DFT results

PET-OMat-S (machine-learned potential) gives 4H-zinc sulfide (initial space group P63mc) a ΔE relative to R3m of -0.01 meV per atom.
rev-vdW-DF2 predicts that germanium selenide (GeSe) (P6_3mc) has a ΔE relative to R3m of 164.3 meV per atom.
SevenNet-0+D3(BJ) (machine-learned potential) predicts that 3C-SiC (F-43m) has a ΔE relative to R3m of -2.86 meV per atom.
MACE-MPA-0 (machine-learned potential) predicts that rhombohedral KNbO3 (R3m) (started as R3c) has a ΔE relative to R3m of 0.00 meV per atom.